Simulation summary

When CdMgSTe [Pmm2] is calculated with DFT (LDA), the theoretical smallest valence-to-conduction band gap at the same k-point is 0.907 eV.